Computed values

* rubidium silver lead bromide RbAgPb₂Br₆ (R3): r²SCAN shifted to the HSE06 gap+SOC long-wavelength refractive index 2.15, high-frequency dielectric constant ε∞ 4.60, refractive index n (λ = 589 nm) 2.34, optical birefringence (λ → ∞) 0.008, 589 nm birefringence 0.009, photon energy at which the direct absorption coefficient reaches 1 μm⁻¹ 2.42 eV
* Ga2Si2O7 (C2/m): r²SCAN shifted to the HSE06 gap long-wavelength refractive index 1.74, high-frequency dielectric constant ε∞ 3.01, refractive index n (λ = 589 nm) 1.75, optical birefringence (λ → ∞) 0.055, 589 nm birefringence 0.059, Abbe no. 66
* Ag₃AsS₄ (Pmn2₁): r²SCAN shifted to the HSE06 gap long-wavelength refractive index 2.63, high-frequency dielectric constant ε∞ 6.93, refractive index n (λ = 589 nm) 2.96, optical birefringence (λ → ∞) 0.047, 589 nm birefringence 0.112, photon energy at which the direct absorption coefficient reaches 1 μm⁻¹ 1.67 eV
* SrZnAsH (P4/nmm): r²SCAN shifted to the HSE06 gap long-wavelength refractive index 2.83, high-frequency dielectric constant ε∞ 8.01, refractive index n (λ = 589 nm) 3.15, optical birefringence (λ → ∞) 0.088, 589 nm birefringence 0.115, photon energy at which the direct absorption coefficient reaches 1 μm⁻¹ 2.68 eV
* Cu₂MnZr₈(PO₄)₁₂ (P-1): r²SCAN+U shifted to the HSE06 gap long-wavelength refractive index 1.68, high-frequency dielectric constant ε∞ 2.83, refractive index n (λ = 589 nm) 1.70, optical birefringence (λ → ∞) 0.012, 589 nm birefringence 0.014, Abbe no. 45
* Y3Ag3ZrTe8 (R-3m): r²SCAN+rVV10 shifted to the HSE06 gap long-wavelength refractive index 3.18, high-frequency dielectric constant ε∞ 10.1, refractive index n (λ = 589 nm) 3.78, optical birefringence (λ → ∞) 0.162, 589 nm birefringence 0.145, photon energy at which the direct absorption coefficient reaches 1 μm⁻¹ 1.36 eV
* creedite (Ca₃Al₂(SO₄)(OH)₂F₈·2H₂O): r²SCAN shifted to the HSE06 gap long-wavelength refractive index 1.49, high-frequency dielectric constant ε∞ 2.22, refractive index n (λ = 589 nm) 1.50, optical birefringence (λ → ∞) 0.014, 589 nm birefringence 0.014, Abbe no. 96; vs experiment: refractive index 1.463 (creedite, single crystal, at 589 nm, least principal value)
* K2B4O5(OH)4·H2O (P-1): r²SCAN shifted to the HSE06 gap long-wavelength refractive index 1.50, high-frequency dielectric constant ε∞ 2.26, refractive index n (λ = 589 nm) 1.51, optical birefringence (λ → ∞) 0.046, 589 nm birefringence 0.047, Abbe no. 89
* sodium gadolinium ruthenium oxide NaGd₂RuO₆ (P2₁/c): r²SCAN shifted to the HSE06 gap long-wavelength refractive index 2.24, high-frequency dielectric constant ε∞ 5.00, refractive index n (λ = 589 nm) 2.35, optical birefringence (λ → ∞) 0.068, 589 nm birefringence 0.076, Abbe no. 12
* FeAl₂ intermetallic (Fddd): r²SCAN shifted to the HSE06 gap long-wavelength refractive index 5.09, high-frequency dielectric constant ε∞ 25.9, refractive index n (λ = 589 nm) 5.03, optical birefringence (λ → ∞) 0.250, 589 nm birefringence 0.620, photon energy at which the direct absorption coefficient reaches 1 μm⁻¹ 0.91 eV; vs experiment: FeAl2 (P-1): refractive index 1.8 (at 505 nm, interference layer reflectometry)
* Fe₁₀O₁₁F₉ (Pm): r²SCAN+U shifted to the HSE06 gap long-wavelength refractive index 2.18, high-frequency dielectric constant ε∞ 4.77, refractive index n (λ = 589 nm) 2.69, optical birefringence (λ → ∞) 0.371, 589 nm birefringence 1.343, photon energy at which the direct absorption coefficient reaches 1 μm⁻¹ 2.03 eV
* AgHI (C2/m): r²SCAN+rVV10 shifted to the HSE06 gap long-wavelength refractive index 2.04, high-frequency dielectric constant ε∞ 4.17, refractive index n (λ = 589 nm) 2.12, optical birefringence (λ → ∞) 0.069, 589 nm birefringence 0.076, Abbe no. 16